Compound	Symmetry	System	Theory	Remark	Result
Ni3 Te2	P21/m	-0.5% biaxial strain in the (001) plane	PET-MAD-S 1.6 (machine-learned potential)	-	energy relative to the unstrained cell 0.391 meV/atom; mean in-plane stress, positive in tension -0.737 GPa
Pb7 S4 Se3	R-3m	-1% uniaxial strain along [11-20]	GGA-PBEsol	-	energy relative to the unstrained cell 0.523 meV/atom; uniaxial stress, positive in tension -0.608 GPa
Nb1 O4 Ti1	Pmma	-0.75% uniaxial strain along [010]	GGA-PBEsol	-	energy relative to the unstrained cell 0.165 meV/atom; uniaxial stress, positive in tension -0.397 GPa
Ge5 Si4 Sn1	I-4m2	+1% uniaxial strain along [110], other dimensions held	PET-MAD-S 1.6 (machine-learned potential)	-	energy relative to the unstrained cell 0.819 meV/atom; uniaxial stress, positive in tension 1.134 GPa
ZrNiAl	P-62m	-1.5% biaxial strain in the (0001) plane	GGA-PBEsol	doubtful	energy relative to the unstrained cell 0.661 meV/atom
Hf2 S1 Se5 Zr1	P3m1	-1.6% biaxial strain in the (0001) plane	MACE-MPA-0+D3(BJ) (machine-learned potential)	-	energy relative to the unstrained cell 5.224 meV/atom; mean in-plane stress, positive in tension -2.271 GPa
Al7 Ga1 P8	R3m	+2% biaxial strain in the (11-20) plane	PET-MAD-S 1.6+D3(BJ) (machine-learned potential)	-	energy relative to the unstrained cell 8.771 meV/atom; mean in-plane stress, positive in tension 3.382 GPa
In6P5As	C222	+3% biaxial strain in the (001) plane	GGA-PBEsol	-	energy relative to the unstrained cell 11.45 meV/atom; mean in-plane stress, positive in tension 2.356 GPa
rock-salt SrS	Fm-3m	+3% uniaxial strain along [001]	PET-MAD-S 1.6 (machine-learned potential)	-	energy relative to the unstrained cell 7.746 meV/atom; uniaxial stress, positive in tension 2.810 GPa
Al2 La1 O6 Sc1	Imm2	+1.5% uniaxial strain along [001]	r²SCAN	-	energy relative to the unstrained cell 2.358 meV/atom; uniaxial stress, positive in tension 5.107 GPa
O2 Si1	P6222	-4.5% uniaxial strain along [1-100]	GGA-PBEsol	-	energy relative to the unstrained cell 10.69 meV/atom; uniaxial stress, positive in tension -5.068 GPa
Cd2 S2 Se1 Zn1	Imm2	+3% uniaxial strain along [100]	PET-OMat-S (machine-learned potential)	-	energy relative to the unstrained cell 3.831 meV/atom; uniaxial stress, positive in tension 1.614 GPa